DFT results

## ordered Hf0.25Zr0.75O2 (C2/m)
PBEsol results
electron band mass: 0.77 m_0

## GaSc3O6 (R3)
PBEsol results
electron band mass: 1.76 m_0

## strontium zirconate (R3m)
LDA (VWN) results
electron band mass: 0.66 m_0

## Sr2AlBiO6 (Fm-3m), pressure: 6 GPa
r2SCAN+D3(BJ) results
electron band mass: 0.25 m_0